Calculated properties

tetragonal NbTi2CN2 (I4/mmm), in the unit cell of Ti2VCN2 by r2SCAN → calculated VBM–CBM gap 0.00 eV
B2PSb (R3m), +3% uniaxial strain along [0001] by PBE+D3(BJ) → calculated VBM–CBM gap 0.22 eV